bare NiSi(010), in the setting Pnma, whose b is the shortest axis, Si atom (in SiH2; bonded to 2 H, and to 2 Ni of the surface; one of 2 alike) of reacted Si2H6 (split into H4Si2 (on Ni) and 2 × H (on Si)), coverage 0.89 per nm²
functional: r2SCAN ΔSCF on r2SCAN+rVV10 geometries
remark: its lab check passed, but had no case like this; the thin slab distorts; the surface is metastable, as it has a lower form; other products may be lower
EB(Si 2p3/2) (EF = 0, calibrated to one experimental line): 99.16 eV
Si 2p3/2 CLS relative to the substrate component: -0.41 eV
Si 2p3/2 core-level shift excluding final-state screening, relative to the same line of the substrate: -0.66 eV
final-state component of the Si 2p3/2 CLS (referenced to the substrate line): 0.25 eV

CoSi₂(111) without adsorbates, its outer trilayer consisting of one Co plane between two Si planes, surface Si atom (bonded to 3 Co and 2 Si, and to O of the adsorbate; 0.1 Å below the adsorbate-free surface's top heavy atom) beside intact adsorbed W(CO)6, surface coverage 0.91 nm⁻²
functional: PBEsol ΔSCF on r2SCAN+rVV10 geometries
remark: its lab check passed, but had no case like this; partly dissociated, with a bond stretched by over 18%; at best metastable, as a reacted form is lower
EB(Si 2p3/2) (EF = 0, calibrated to one experimental line): 99.80 eV
Si 2p3/2 CLS relative to the substrate component: 0.23 eV

gaseous trichlorosilane (SiHCl3), Si atom (bonded to H and 3 Cl), isolated molecule
functional: r2SCAN ΔSCF on r2SCAN+rVV10 geometries
Si 2p3/2 XPS binding energy on the vacuum scale with single-line experimental calibration: 109.55 eV
Si 2p3/2 binding energy shift relative to Si bonded to 4 H in gas-phase SiH₄: 2.45 eV
Si 2p3/2 XPS shift due to initial-state effects, relative to Si with 4 bonded H neighbors in SiH₄ vapor: 2.94 eV
final-state component ΔE_final of the Si 2p3/2 shift from Si bonded to 4 H in SiH₄ gas: -0.49 eV

clean Si(100)-p(2×2) surface with asymmetric dimers, surface Si atom (bonded to 3 Si, and to Co of the adsorbate; 0.3 Å below the adsorbate-free surface's top heavy atom) beside intact adsorbed Co(CO)3(NO), surface coverage 0.85 nm⁻²
functional: r2SCAN ΔSCF on r2SCAN+rVV10 geometries
remark: its lab check passed, but had no case like this
silicon 2p3/2 ionisation energy referred to the adsorbate-free surface's vacuum level after calibration against a single measured line: 104.03 eV
Si 2p3/2 CLS relative to the substrate component: -0.22 eV
Si 2p3/2 core-level shift excluding final-state screening, relative to the same line of the substrate: -0.11 eV
final-state component of the Si 2p3/2 CLS (referenced to the substrate line): -0.11 eV

dehydrated a-SiO₂ surface carrying free OH groups (1.4 per nm²) alongside strained, exposed Si atoms, surface Si atom (bonded to 3 O, and to N of the adsorbate; 0.9 Å below the adsorbate-free surface's top heavy atom) beside reacted Zr(NEtMe)4 (split into C9H24N3Zr (on O and Si) and C3H8N (on Si)), surface coverage 0.69 nm⁻²
functional: PBEsol ΔSCF on r2SCAN+rVV10 geometries
remark: its lab check passed, but had no case like this; one small patch, and a learned potential made the glass; the surface is metastable, as it has a lower form; other products may be lower
silicon 2p3/2 ionisation energy referred to the adsorbate-free surface's vacuum level after calibration against a single measured line: 106.90 eV
Si 2p3/2 CLS relative to the substrate component: -1.67 eV

β-Si3N4(0001) with 6.0 NH2 and 6.0 NH per nm², Si atom (in C5H13O2Si; bonded to 2 O and C, and to N of the surface) of the adsorbed product of the step N-H* + Si(nPr)(OMe)3 → N-Si(nPr)(OMe)2* + MeOH, coverage 0.67 per nm²
functional: HSE06 ΔSCF on r2SCAN+rVV10 geometries
remark: its lab check passed, but had no case like this; the product may have lower forms
silicon 2p3/2 ionisation energy referred to the adsorbate-free surface's vacuum level after calibration against a single measured line: 105.61 eV
Si 2p3/2 CLS relative to the substrate component: 0.93 eV

clean C54-TiSi₂(001), Si atom (bonded to 3 H, and to Si and Ti of the surface) of intact adsorbed Si2H6, surface coverage 0.64 nm⁻²
functional: r2SCAN ΔSCF on r2SCAN+rVV10 geometries
remark: its lab check passed, but had no case like this; the thin slab distorts; the surface is metastable, as it has a lower form; partly dissociated, with a bond stretched by over 18%; at best metastable, as a reacted form is lower
EB(Si 2p3/2) (EF = 0, calibrated to one experimental line): 99.95 eV
Si 2p3/2 CLS relative to the substrate component: 0.98 eV
Si 2p3/2 core-level shift excluding final-state screening, relative to the same line of the substrate: 0.46 eV
final-state component of the Si 2p3/2 CLS (referenced to the substrate line): 0.52 eV

bare (110) face of RuAl, Si atom (in F3Si; bonded to 3 F, and to Ru of the surface) of reacted SiF4 (split into F3Si (on Ru) and F (on Al and Ru)), surface coverage 1.00 nm⁻²
functional: r2SCAN ΔSCF on r2SCAN+rVV10 geometries
remark: its lab check passed, but had no case like this; other products may be lower
EB(Si 2p3/2) (EF = 0, calibrated to one experimental line): 101.35 eV

4H-SiC(0001), with one H on each top Si atom, surface Si atom (bonded to 3 C, and to O of the adsorbate; level with the adsorbate-free surface's top heavy atom) beside reacted atomic O (turned into OH (with H from the slab, on Si)), coverage 1.02 per nm²
functional: PBEsol ΔSCF on r2SCAN+rVV10 geometries
remark: other products may be lower
silicon 2p3/2 ionisation energy referred to the adsorbate-free surface's vacuum level after calibration against a single measured line: 105.94 eV
Si 2p3/2 CLS relative to the substrate component: 0.35 eV

AlN(0001) with 75% NH₂ and 25% NH₃ on the top-layer Al sites, Si atom (in Cl3Si; bonded to 3 Cl, and to N of the surface) of reacted SiCl4 (split into Cl3H2NSi (with NH2 from the slab, with no bond to the surface) and Cl (on Al)), surface coverage 1.00 nm⁻²
functional: PBEsol ΔSCF on r2SCAN+rVV10 geometries
remark: its lab check passed, but had no case like this; the slab has an unscreened polarization field; the slab's own field lowers the top's lines by roughly 0.55 eV against the substrate's; other products may be lower
silicon 2p3/2 ionisation energy referred to the adsorbate-free surface's vacuum level after calibration against a single measured line: 107.44 eV